Calculated properties

[hybrid DFT (HSE06)] VPd2NiGe2 in P-4m2, no. 115, neutral vacancy on the vanadium sublattice, supercell size: 24 atoms: DOS within ~0.4 eV of EF = 0.281 states/eV per atom, spin polarization near the Fermi level = -30.86 %, net spin magnetization integrated over the cell = 11.23 Bohr magnetons, maximum spin magnetic moment on a single atom = 2.365 Bohr magnetons
[r2SCAN+rVV10] YCu2O4 in C2/c, no. 15, nickel substituting for copper, 1/8 substitution: DOS within ~0.4 eV of EF = 0.225 states/eV per atom, spin polarization near the Fermi level = 40.07 %, net spin magnetization integrated over the cell = 2.999 Bohr magnetons, maximum spin magnetic moment on a single atom = 0.557 Bohr magnetons
[DFT (r2SCAN)] Pd12In3Sn in P4/mmm, neutral Pd vacancy (site 5 of 5), 32-atom cell: DOS within ~0.4 eV of EF = 0.634 states/eV per atom
[optPBE-vdW] Pd6Sn2P in P31m, no. 157: DOS within ~0.4 eV of EF = 0.284 states/eV per atom
[rev-vdW-DF2] Hf4NiSn in P4/mcc, Bi substituting for Sn, 1 in 4: DOS within ~0.4 eV of EF = 1.046 states/eV per atom
[DFT (PBEsol)] CaRh6As4 in P-6m2, no. 187, neutral vacancy on the arsenic sublattice (6-fold site), supercell size: 33 atoms: DOS within ~0.4 eV of EF = 0.476 states/eV per atom
[DFT (r2SCAN)] WCr3 in P4/mmm, no. 123, neutral boron interstitial defect, supercell size: 32 atoms (remark: doubtful): DOS within ~0.4 eV of EF = 0.336 states/eV per atom, spin polarization near the Fermi level = -28.62 %, net spin magnetization integrated over the cell = 0.323 Bohr magnetons, maximum spin magnetic moment on a single atom = 2.506 Bohr magnetons
[DFT (PBEsol)] Nb3Mo4 in R-3: DOS within ~0.4 eV of EF = 0.617 states/eV per atom
[DFT (r2SCAN)] Hf3TaRu4 in P4/mmm, no. 123: DOS within ~0.4 eV of EF = 0.566 states/eV per atom
[DFT (r2SCAN)] dinickel germanide in P63/mmc, no. 194, palladium substituting for nickel (11-fold site), 1/24 substitution: DOS within ~0.4 eV of EF = 0.556 states/eV per atom
[r2SCAN+SOC] TaSn2 in Fddd, no. 70: DOS within ~0.4 eV of EF = 0.464 states/eV per atom
[hybrid DFT (HSE06)] Ba2AgCu in P-1, no. 2, neutral vacancy on the silver sublattice, supercell size: 32 atoms: DOS within ~0.4 eV of EF = 0.645 states/eV per atom
[DFT (r2SCAN)] Ta3NbW2Ru2 in Pmm2, no. 25, neutral ruthenium-on-tungsten antisite defect, supercell size: 32 atoms (remark: doubtful: the average over energy may be far from the value at the Fermi level itself, and can even change the other way): DOS within ~0.4 eV of EF = 0.514 states/eV per atom
[optB88-vdW] double perovskite NaLaFeWO6, lutetium substituting for lanthanum, 1/4 substitution: DOS within ~0.4 eV of EF = 0.291 states/eV per atom, spin polarization near the Fermi level = -99.95 %, net spin magnetization integrated over the cell = 16 Bohr magnetons, maximum spin magnetic moment on a single atom = 3.613 Bohr magnetons
[MGGAC] Ti3Ni4 in R-3, no. 148, tantalum substituting for titanium, 1/12 substitution: DOS within ~0.4 eV of EF = 0.793 states/eV per atom
[DFT (PBEsol)] Cu3Au-type MnPt3, germanium substituting for manganese, 1/8 substitution: DOS within ~0.4 eV of EF = 0.804 states/eV per atom, spin polarization near the Fermi level = 32.99 %, net spin magnetization integrated over the cell = 29.51 Bohr magnetons, maximum spin magnetic moment on a single atom = 3.761 Bohr magnetons